Calculated properties

Crystal	Case	Functional	Remark	Result
amorphous SiO₂ with 4.1×10¹⁴ OH/cm²	reaction OctSH → C8H17S* + H* (by S-H scission, opening one of the surface's Si-O bonds; OctSH = 1-octanethiol), in-plane cell area 2.90 nm², pressure of the gas 10 Pa	transition-state theory on HSE06-D3(BJ)//r2SCAN+rVV10	r2SCAN+rVV10 missed its lab check on sticking probabilities; a lower path may exist; one patch of a glass that a learned potential made; the product can fall back, so it assumes a further step that takes 1 s; the slab has a lower form; with estimated vibrations	lg(r_net / s⁻¹) per site, competing pathways excluded, T = 150 °C -11.4; lg(r_net / s⁻¹) per site, competing pathways excluded, T = 250 °C -11.8; lg(r_net / s⁻¹) per site, competing pathways excluded, T = 350 °C -12.4; lg(r_net / s⁻¹) per site, competing pathways excluded, T = 450 °C -12.8
protolytic elimination of CH₄ from Al(CH₃)₃ + H₂O₂ to form Al(CH₃)₂(OOH) in the gas phase	-	transition-state theory with Eckart tunneling on PW6B95-D3(BJ)//ωB97X-D3(BJ)	the same calculation in ωB97M-V missed its lab check on rates; overstated, as the saddle lies below the reactants	log₁₀[k_∞(100 °C)/(cm³ molec⁻¹ s⁻¹)] -13.4; log₁₀[k_∞(200 °C)/(cm³ molec⁻¹ s⁻¹)] -13.4; log₁₀[k_∞(300 °C)/(cm³ molec⁻¹ s⁻¹)] -13.4; log₁₀[k_∞(400 °C)/(cm³ molec⁻¹ s⁻¹)] -13.4